At the r²SCAN+SOC level, the Co-In compound CoIn2 (space group P6222) (under 7.5 GPa pressure) (remark: doubtful: it includes the strain energy of another functional's geometry) shows a H − H(Fddd) of 8.660 meV per atom.